orthorhombic Al2GaP2As (space group Imm2) | GGA-PBEsol | formation energy from the elements -0.47 eV/atom
tetragonal calcium manganese selenide CaMnSe2 (space group I41/amd) | r2SCAN+rVV10 (remark: doubtful: it includes the strain energy of another functional's geometry) | formation energy from the elements -1.59 eV/atom
monoclinic Ga3In5P3Sb5 (space group Pm) | DFT-LDA (remark: doubtful: it includes the strain energy of another functional's geometry) | formation energy from the elements -0.11 eV/atom
Ba2ZrTiO6 (space group Pmm2), started as Pmm2 | MACE-MPA-0+D3(BJ) (machine-learned potential) | formation energy from the elements -3.38 eV/atom
monoclinic AlB6N4P3 (space group Cm) | AM05 | formation energy from the elements -0.62 eV/atom
cubic ZnHF (space group F-43m) | GGA-PBE | formation energy from the elements -0.76 eV/atom
CoFe (space group R-3m) | GGA-PBEsol | formation energy from the elements 0.08 eV/atom
orthorhombic CdGeAs2 (space group Aem2) | GGA-PBEsol | formation energy from the elements -0.02 eV/atom; vs measured: CdGeAs2 (I-42d): formation enthalpy = -64.8 kJ/mol
monoclinic PbGeO3 (space group Cm) | r2SCAN meta-GGA (remark: doubtful: it includes the strain energy of another functional's geometry) | formation energy from the elements -1.41 eV/atom
monoclinic Al2Zr6CO (space group C2/m) | GGA-PBEsol | formation energy from the elements -1.02 eV/atom
tetragonal Hf5SiN8 (space group I-4) | GGA-PBEsol | formation energy from the elements -1.42 eV/atom
Y12Cr6In (space group R-3) | GGA-PBE | formation energy from the elements 0.19 eV/atom